Ta₂LuYO₈ in C2, monoclinic, neutral oxygen vacancy defect (site 4 of 4), 24-atom host supercell, chemical potentials taken from the elemental phases / MACE-MPA-0 (machine-learned potential) / defect formation energy 6.19 eV